* perovskite SrZrO3 with 1 Bi for Sr and 1 K for Sr in 8 formula units, lowest arrangement found, stress-free, space group P1, pseudocubic axes a ≤ b ≤ c, single domain at 0 K and fixed strain: DFT (PBEsol) (remark: not checked against measurements; functionals give different space groups; seems to include a switch that may be irreversible; the cell is polar, so this may be a frozen ferroelectric's response) ε_r along b between E = −1 and +1 MV/cm 118, induced polarization along b at 1 MV/cm (stiffer sense) 4.51 μC cm⁻², stored energy density at 1 MV/cm along the b axis for the stiffer field polarity 2.16 J/cm³, induced polarization along b at 1 MV/cm for the field polarity with the larger response 16.29 μC cm⁻², W_st (1 MV/cm, E ∥ b, softer sense) 2.46 J/cm³